1. Bi4V2O11 (P-1), CB electrons: r2SCAN with spin–orbit coupling Seebeck coefficient at 300 K (doping 1e+18 per cm³) -564 μV/K, Seebeck coefficient at 300 K (doping 1e+19 per cm³) -369 μV/K, Seebeck coefficient at 300 K (doping 1e+20 per cm³) -200 μV/K, Seebeck coefficient at 300 K (doping 1e+21 per cm³) -66 μV/K
2. bismuth copper oxytelluride (BiCuOTe) (P4/nmm), CB electrons: HSE06 with spin–orbit coupling Seebeck coefficient at 300 K (doping 1e+18 per cm³) -402 μV/K, Seebeck coefficient at 300 K (doping 1e+19 per cm³) -258 μV/K, Seebeck coefficient at 300 K (doping 1e+20 per cm³) -106 μV/K, Seebeck coefficient at 300 K (doping 1e+21 per cm³) -36 μV/K